{"compound": "amorphous InGaZnO4", "system": "Zn atom (bonded to 4 O; 3.91 Å from the defect) at interstitial H (charge -1; as H on metal; nearest metals Zn at 1.6 Å, In at 1.9 Å, Zn at 2.6 Å, Ga at 3.0 Å and In at 3.3 Å)", "method": "HSE06 on r2SCAN geometries", "remark": "such values missed their lab check; a learned potential made the glass; usually not the lowest form at this charge; the sign means little, as η is near 1", "C_Q(⁶⁷Zn) [MHz]": -18.1}